| Crystal | Case | Method | Remark | Result |
|---|---|---|---|---|
| amorphous-phase Hf2Si2O5N2 | reaction Hf-N + H2O → Hf-OH + H-N of one molecule with one Hf-N bond, mean over 3 typical bonds | rev-vdW-DF2 on r2SCAN+rVV10 geometries | the same calculation in r2SCAN+rVV10 missed its lab check on reaction energies; a learned potential made the glass; the search is unsure in glasses with a metal; many such bonds gave no path; at some sites the attacked bond doesn't fully break | reaction energy (from the free gas and the empty glass, negative if favourable) 0.41 eV |
| SiO2(101) in the α-cristobalite phase functionalized with Si-H groups at 4.9 nm⁻² | reaction Si-H* + MoOCl4 → Si-Cl* + MoHOCl3, 1.63 nm² cell | rev-vdW-DF2//r2SCAN+rVV10 | not checked against measurements | reaction energy (from the separated reactants to the adsorbed products) -0.52 eV; reaction energy (from the separated reactants to the separated products) -0.24 eV; desorption energy of the gaseous product 0.27 eV |
| surface reaction cyclo[CH2CHCHCHCHCH](ads) → C6H6(ads) + H(ads) on Ni(111) | - | rev-vdW-DF2 | not checked against measurements | reaction energy (each species adsorbed separately) -0.71 eV |
| the reaction Mo(NH)F3* + H* → Mo(NH)F2* + HF* on Mo/N-terminated β-Mo2N(001) | - | optB88-vdW//rev-vdW-DF2 | this method puts whole depositions too far uphill | reaction energy (each species adsorbed separately) 1.91 eV |